An In atom (bonded to 6 O at 2.09 to 2.42 Å) in amorphous indium zinc oxide with an atomic In:Zn ratio of 2:1 (sample 2, generated by quenching, no defect introduced) was studied in LAK on r²SCAN geometries (remark: such values missed their lab check, which had only other elements; a learned potential made the glass), where its C_Q(¹¹⁵In) equals 188 MHz.
An In atom (bonded to 6 O; 3.88 Å from the defect) at interstitial H (charge -1; as H on metal; nearest metals Zn at 1.7 Å, Zn at 1.7 Å, Zn at 2.7 Å, In at 2.9 Å and Zn at 3.0 Å) in amorphous 1:1:2 indium-gallium-zinc oxide was studied in r2SCAN (remark: such values missed their lab check, which had only other elements; a learned potential made the glass; usually not the lowest form at this charge), where its C_Q(¹¹⁵In) equals 231 MHz and its electric field gradient asymmetry parameter equals 0.53.
Within LAK on r²SCAN geometries, an In atom (with a share of the trapped electrons; neighbours O at 2.07, 2.11 and 2.16 Å; nearest metal In at 2.80 Å; 1.76 Å from the defect) at an O vacancy (charge 0; the missing O was bonded to 4 In; nearest metals In at 1.8 Å, In at 2.0 Å, In at 2.6 Å, In at 3.0 Å and In at 3.7 Å) in amorphous-phase In2O3 (remark: such values missed their lab check, which had only other elements; a learned potential made the glass; it may ionize in a larger cell) is found to have a C_Q(¹¹⁵In) of 226 MHz and an electric field gradient asymmetry parameter of 0.67.
An In atom (bonded to 6 O at 2.10 to 2.47 Å) in amorphous indium gallium oxide with an atomic In:Ga ratio of 2:1 (sample 1, generated by quenching, no defect introduced) was studied in LAK on r²SCAN geometries (remark: such values missed their lab check, which had only other elements; a learned potential made the glass), where its C_Q(¹¹⁵In) equals 203 MHz.
Within LAK on r²SCAN geometries, an In atom (bonded to 6 O; 3.58 Å from the defect) at an O vacancy (charge 0; the missing O was bonded to 3 In and 1 Ga; nearest metals In at 1.7 Å, In at 2.2 Å, Ga at 2.2 Å, In at 2.3 Å and Ga at 3.5 Å) in amorphous-phase InGaZnO4 (remark: such values missed their lab check, which had only other elements; a learned potential made the glass; it may ionize in a larger cell) is found to have a C_Q(¹¹⁵In) of 236 MHz.
Within LAK on r²SCAN geometries, an In atom (with a share of the trapped electrons; neighbours O at 2.14, 2.17, 2.20 and 2.32 Å; nearest metal In at 3.04 Å; 5.16 Å from the defect) at interstitial H (charge -1; as a hydroxyl; nearest metals In at 2.4 Å, Ga at 2.5 Å, In at 2.5 Å, In at 2.7 Å and Ga at 3.0 Å) in amorphous indium gallium oxide with an atomic In:Ga ratio of 1:1 (remark: such values missed their lab check, which had only other elements; a learned potential made the glass; metals trap two of the electrons, and in HSE06 such forms are almost never as stable as charge +1; includes a lasting rearrangement of the glass) is found to have a C_Q(¹¹⁵In) of 345 MHz and an electric field gradient asymmetry parameter of 0.24.
An In atom (bonded to 5 O at 2.05 to 2.35 Å) (the higher in coupling of 2 such) in amorphous 2:1:3 indium-gallium-zinc oxide (sample 2, generated by quenching, no defect introduced) was studied in r²SCAN with semicore states (remark: such values missed their lab check, which had only other elements; a learned potential made the glass), where its C_Q(¹¹⁵In) equals 295 MHz.
An In atom (bonded to 5 O at 2.07 to 2.31 Å) in amorphous 5:1:3 indium-gallium-zinc oxide (sample 2, generated by quenching, no defect introduced) was studied in LAK on r²SCAN geometries (remark: such values missed their lab check, which had only other elements; a learned potential made the glass), where its C_Q(¹¹⁵In) equals -166 MHz.
Within HSE06 on r²SCAN geometries, an In atom (bonded to 5 O and 1 H; to 5 O without the defect; 2.10 Å from the defect) at interstitial H (charge -1; as H on metal; nearest metals Zn at 1.8 Å, Zn at 1.9 Å, In at 2.1 Å, Zn at 2.9 Å and Zn at 3.0 Å) in amorphous In-Zn oxide (In:Zn = 1:3) (remark: such values missed their lab check, which had only other elements; a learned potential made the glass; usually not the lowest form at this charge) is found to have a C_Q(¹¹⁵In) of 204 MHz.
Within r²SCAN with semicore states, an In atom (bonded to 5 O at 2.09 to 2.30 Å) in amorphous In-Ga-Zn oxide (In:Ga:Zn = 1:2:1) (defect-free, quenched sample 1) (remark: such values missed their lab check, which had only other elements; a learned potential made the glass) is found to have a C_Q(¹¹⁵In) of -234 MHz.
An In atom (bonded to 6 O at 2.09 to 2.27 Å) in amorphous 2:1:1 indium-gallium-zinc oxide (sample 7, generated by quenching, no defect introduced) was studied in r2SCAN (remark: such values missed their lab check, which had only other elements; a learned potential made the glass), where its C_Q(¹¹⁵In) equals -112 MHz and its electric field gradient asymmetry parameter equals 0.52.
An In atom (bonded to 6 O; 3.87 Å from the defect) at interstitial H (charge -1; as a hydroxyl; nearest metals Ga at 2.4 Å, In at 2.6 Å, Zn at 2.7 Å, In at 2.7 Å and In at 2.9 Å) in amorphous 3:1:2 indium-gallium-zinc oxide was studied in HSE06 on r²SCAN geometries (remark: such values missed their lab check, which had only other elements; a learned potential made the glass; metals trap two of the electrons, and in HSE06 such forms are almost never as stable as charge +1; includes a lasting rearrangement of the glass), where its C_Q(¹¹⁵In) equals -204 MHz.
An In atom (neighbours O at 2.12, 2.13, 2.16, 2.18 and 2.34 Å; H at 1.98 Å; nearest metal In at 3.16 Å; 1.98 Å from the defect) at interstitial H (charge -1; as H on metal; nearest metals In at 2.0 Å, In at 2.0 Å, In at 2.7 Å, In at 3.1 Å and In at 3.2 Å) in amorphous indium zinc oxide with an atomic In:Zn ratio of 5:1 was studied in HSE06 on r²SCAN geometries (remark: such values missed their lab check, which had only other elements; a learned potential made the glass; usually not the lowest form at this charge; includes a lasting rearrangement of the glass; the sign means little, as η is near 1), where its C_Q(¹¹⁵In) equals -156 MHz and its electric field gradient asymmetry parameter equals 0.95.
Within HSE06 on r²SCAN geometries, an In atom (bonded to 5 O; 3.79 Å from the defect) at interstitial H (charge +1; as a hydroxyl; nearest metals Ga at 2.5 Å, In at 2.7 Å, Ga at 2.9 Å, Ga at 3.2 Å and In at 3.2 Å) in amorphous indium gallium oxide with an atomic In:Ga ratio of 3:1 (remark: such values missed their lab check, which had only other elements; a learned potential made the glass) is found to have a C_Q(¹¹⁵In) of -172 MHz.
Within r2SCAN, an In atom (bonded to 6 O; 3.84 Å from the defect) at an O vacancy holding one H (charge -1; as H on metal; the missing O was bonded to 2 In and 1 Ga; nearest metals In at 1.7 Å, In at 1.8 Å, In at 2.1 Å, In at 3.0 Å and In at 3.6 Å) in amorphous 4:1:1 indium-gallium-zinc oxide (remark: such values missed their lab check, which had only other elements; a learned potential made the glass; it may ionize in a larger cell; metals trap two of the electrons, and in HSE06 such forms are almost never as stable as charge +1) is found to have a C_Q(¹¹⁵In) of -177 MHz and an electric field gradient asymmetry parameter of 0.36.
Within LAK on r²SCAN geometries, an In atom (bonded to 5 O; to 6 O without the defect; 2.29 Å from the defect) at an O vacancy (charge +2; the missing O was bonded to 3 In and 1 Zn; nearest metals In at 2.1 Å, Zn at 2.1 Å, In at 2.3 Å, In at 2.7 Å and In at 3.3 Å) in amorphous 2:1:2 indium-gallium-zinc oxide (remark: such values missed their lab check, which had only other elements; a learned potential made the glass; the sign means little, as η is near 1) is found to have a C_Q(¹¹⁵In) of -121 MHz.